Calculated properties

crystal, symmetry, system, theory, remark, axial ⁹¹Zr hyperfine coupling b (A∥ = a + 2b) [MHz]
monoclinic ZrO2, "P2_1/c, no. 14", "(Sr_Zr–N_O) defect complex, charge +2, spin 1/2, on the O site with 3 Zr at a mean 2.09 Å, about C1 symmetry, nucleus: Zr with 7 O at 2.01 to 2.32 Å and 1 N at 2.63 Å, 2.63 Å from the atom with the most spin", HSE06 hybrid DFT, the isotropic part lacks core polarization, -1.04
zircon-type ZrSiO4, -, "(La_Zr–F_O) defect complex, charge -1, spin 1/2, about Cs symmetry, nucleus: Zr with 7 O at 2.14 to 2.35 Å and 1 F at 2.38 Å, with the most spin", DD-PBE0 on HSE06 geometries, "hardly checked against measurements for such a metal; this charge is never the stable one; the orbital term is left out, and may be large; the isotropic part lacks core polarization", 27.4
HfZrO4, "Pc, no. 7", "La_Hf center, polar orthorhombic phase, Hf and Zr in alternate (001) planes, charge +2, spin 3/2, about C1 symmetry, nucleus: Zr with 7 O at 2.03 to 2.28 Å, 8.26 Å from the atom with the most spin", PBEsol on HSE06 geometries, "a lower, rearranged state exists; the defect's images may have set the spin's place; the isotropic part lacks core polarization", -1.94